Calculated properties

Calculations on a defect pair of an iron-on-gallium substitution and the nitrogen vacancy (Fe_Ga–V_N) in wurtzite gallium nitride (charge 0, spin 2, about Cs symmetry, nucleus: Ga with 4 N at 1.91 to 1.96 Å, 3.21 Å from the atom with the most spin, mean of 2 alike) with PBEsol on HSE06 geometries (remark: the isotropic part lacks core polarization) yield an isotropic ⁶⁹Ga hyperfine coupling a of 6.83 MHz and an axial ⁶⁹Ga hyperfine coupling b (A∥ = a + 2b) of 0.88 MHz.

Calculations on carbon at an interstitial site (Cᵢ) in zinc-blende gallium arsenide (F4̄3m) (charge +1, spin 1/2, about C2v symmetry, nucleus: Ga with 4 As at 2.44 to 2.45 Å, 6.21 Å from the atom with the most spin, mean of 2 alike) with PBEsol on HSE06 geometries (remark: the isotropic part lacks core polarization) yield an isotropic ⁶⁹Ga hyperfine coupling a of 14.3 MHz and an axial ⁶⁹Ga hyperfine coupling b (A∥ = a + 2b) of 0.60 MHz.

With HSE06 hybrid DFT, we obtain for a defect pair of a fluorine-on-oxygen substitution and the gallium vacancy (F_O–V_Ga) in monoclinic gallium oxide (charge 0, spin 1, on the Ga site with 4 O at a mean 1.84 Å and the O site with 3 Ga at a mean 1.91 Å, about C1 symmetry, nucleus: Ga with 4 O at 1.83 to 1.87 Å, 3.53 Å from the atom with the most spin) (remark: the isotropic part lacks core polarization) an isotropic ⁶⁹Ga hyperfine coupling a of -26.2 MHz and an axial ⁶⁹Ga hyperfine coupling b (A∥ = a + 2b) of 0.56 MHz.

With r2SCAN on HSE06 geometries, we obtain for a defect pair of a tin-on-indium substitution and antisite zinc on the gallium sublattice (Sn_In–Zn_Ga) in IGZO (P2/m) (Ga and Zn ordered in rows, charge +1, spin 1/2, on the In site with 6 O at a mean 2.19 Å, about Cs symmetry, nucleus: Ga with 5 O at 1.89 to 2.00 Å, 1.94 Å from the atom with the most spin) (remark: the isotropic part lacks core polarization; in a test radical the isotropic part was over 25% off the all-electron value) an isotropic ⁶⁹Ga hyperfine coupling a of -62.0 MHz and an axial ⁶⁹Ga hyperfine coupling b (A∥ = a + 2b) of 0.77 MHz.